Calculated properties

Formula  Symmetry  Method  Result
TlNbS3  Pnma  r²SCAN+rVV10  max(⟨m_e*⟩, ⟨m_h*⟩) 1.30 m_0
Hg2O  C2/c  r2SCAN meta-GGA  max(⟨m_e*⟩, ⟨m_h*⟩) 0.54 m_0
orthorhombic lithium monoarsenide  P212121  r2SCAN meta-GGA  max(⟨m_e*⟩, ⟨m_h*⟩) 0.72 m_0
tetragonal lead(IV) sulfide  I4/mcm  r2SCAN meta-GGA  max(⟨m_e*⟩, ⟨m_h*⟩) 0.21 m_0
hexagonal Ca3NSb  P63/mmc  r2SCAN meta-GGA  max(⟨m_e*⟩, ⟨m_h*⟩) 0.46 m_0
Ca3(BO3)2  R-3c  r²SCAN+rVV10  max(⟨m_e*⟩, ⟨m_h*⟩) 1.83 m_0; ratio of the larger to the smaller of the average electron and hole effective masses 3.36
orthorhombic Br2CsGeI  Amm2  r²SCAN+rVV10  max(⟨m_e*⟩, ⟨m_h*⟩) 0.14 m_0
monoclinic Hg4Mg6P10Sr5  C2/m  r2SCAN meta-GGA  max(⟨m_e*⟩, ⟨m_h*⟩) 0.50 m_0
cubic hafnium oxysulfide  P213  r²SCAN+rVV10  max(⟨m_e*⟩, ⟨m_h*⟩) 1.26 m_0
orthorhombic Br2OSr2  Ibam  r²SCAN+rVV10  max(⟨m_e*⟩, ⟨m_h*⟩) 4.35 m_0; ratio of the larger to the smaller of the average electron and hole effective masses 11.77
CaCd2As2  P-3m1  r²SCAN+rVV10  max(⟨m_e*⟩, ⟨m_h*⟩) 0.38 m_0
tetragonal Cl2CsISn  P4/mbm  r²SCAN+rVV10  max(⟨m_e*⟩, ⟨m_h*⟩) 0.13 m_0
orthorhombic Ba2O5Tl2  Pnma  r2SCAN meta-GGA  max(⟨m_e*⟩, ⟨m_h*⟩) 1.06 m_0